Calculated properties

## Zr$_{2}$CN (1 1 0) surface (P4/mmm), slab thickness = 6.9 Å
LDA results
remark: doubtful
density of electronic states g(E) within roughly 0.2 eV on either side of the Fermi level: 0.287 states/eV per atom

## L10 PdPt, neutral Pt on the Pd site, 32-atom host supercell, Pt-rich regime
PBE results
remark: doubtful: it includes the strain energy of another functional's geometry
E$_{form}$: 0.0 eV

## MnNiAl$_{2}$ (1 1 0) surface (P4/mmm), slab thickness = 4.0 Å
LDA results
total magnetic moment per atom: 0.8 μB/atom

## ordered PtGe$_{0.5}$Si$_{0.5}$ (0 1 0) surface (Pmc2$_{1}$), slab thickness = 12.0 Å
PBEsol results
average nearest-neighbor distance: 2.405 Å
film thickness (nucleus to nucleus): 10.53 Å
shortest interatomic distance: 2.329 Å